Simulation summary

Within r²SCAN, tetragonal BaCaLa₂Ir (P4/mmm, tetragonal) is found to have a Ba 5d PDOS at E_F (states/eV/Ba atom) of 1.01, a Ca 3d PDOS at E_F (states/eV/Ca atom) of 0.36, a La 5d PDOS at E_F (states/eV/La atom) of 0.67, a La 4f PDOS at E_F (states/eV/La atom) of 0.074 and an Ir 5d PDOS at E_F (states/eV/Ir atom) of 0.17.

Within r²SCAN, Y2C2F (C2/c) is found to have an Y 4d PDOS at E_F (states/eV/Y atom) of 0.32, a C 2p PDOS at E_F (states/eV/C atom) of 0.21 and a F 2p PDOS at E_F (states/eV/F atom) of 0.027.

Within r²SCAN, Mg9InAl2 (P4/mmm) is found to have an In 5s PDOS at E_F (states/eV/In atom) of 0.066, an In 5p PDOS at E_F (states/eV/In atom) of 0.68 and an Al 3p PDOS at E_F (states/eV/Al atom) of 0.69.

Within r²SCAN, Ba3Mg2In (Cmmm) is found to have a Ba 5d PDOS at E_F (states/eV/Ba atom) of 0.81, an In 5s PDOS at E_F (states/eV/In atom) of 0.035 and an In 5p PDOS at E_F (states/eV/In atom) of 0.90.